Simulation summary

- Sr3CaSc2Ag8Ge6 (space group Fmm2): HISS (remark: doubtful: it includes the strain energy of another functional's geometry) mixing enthalpy with respect to P-4m2 Ca2ScAg4Ge3 and P-4m2 Sr2ScAg4Ge3 1.855 meV per atom